GeBi2S4, sheet by SCAN (remark: doubtful: the gap is so narrow that the bands may be crossed or inverted) → theoretical bandgap energy 0.13 eV